First-principles data

Crystal  Case  Method  Mixing energy relative to isostructural Mo2SeS3 and Mo2TeS3 sheets [meV per atom]
ordered MoTe0.25Se0.25S1.5  2D sheet  Stillinger-Weber (force field)  1.693